Computed values

When GeRu₅ (#10) is calculated with PBEsol (remark: doubtful: it relaxed to a cell whose proportions differ from the given one's by over 8%), the elastic-constant Debye temperature TD is 391.7 K.

When Hf2N2Se (P63/mmc) is calculated with PET-OMat-S (machine-learned potential), the elastic-constant Debye temperature TD is 366.1 K.